DFT results

With r2SCAN+D3(BJ)-ATM, we obtain for monoclinic Ti3MoSi2C6(100) in C2 (slab thickness = 9.7 Å) an average DOS within approximately ±0.2 eV of the Fermi level of 0.226 states/eV per atom. With DFT-LDA, we obtain for cubic Sc3In(111) in Pm-3m (slab thickness = 7.7 Å) an average DOS within approximately ±0.2 eV of the Fermi level of 1.665 states/eV per atom. Calculations on a (10-10)-oriented surface of hexagonal GeTe (germanium telluride) in P63/mmc (slab thickness = 14.7 Å) with DFT (PBEsol) (remark: doubtful) yield an average DOS within approximately ±0.2 eV of the Fermi level of 0.170 states/eV per atom. Calculations on a (010) film of Fe2Co (about 8 Å thick ({110} on the underlying cubic axes), with Mn for the outermost Fe) with DFT (PBE) yield an average DOS within approximately ±0.2 eV of the Fermi level of 1.112 states/eV per atom, a spin polarisation in the vicinity of the Fermi level of -17.77 % and a maximum local spin moment of 3.342 μB.